DFT results

mBJ gives alpha-AlF3 (R-3c) (remark: doubtful) a harmonic average of the effective mass of holes over crystal directions of 4.037 m_0.
GGA-PBEsol gives CuAl3 (Pm-3m) a formation energy from the elements of -0.05 eV atom⁻¹.
MACE-MPA-0 (machine-learned potential) predicts that Pb3Ti2SnO9 (Cm) (-0.75% biaxial strain in the (001) plane) has a V/N of 14.6 Å^3/atom.
GGA-PBEsol predicts that a sheet of Fe2AsCl (+1.6% uniaxial strain along a shortest lattice vector, other dimensions held) has a mean nearest-neighbour distance of 2.406 Å, a height difference Δz between the highest and lowest atoms of 3.390 Å, a shortest Fe nearest-neighbour distance of 2.404 Å and a maximum first-shell Fe–neighbour separation r_max of 2.419 Å.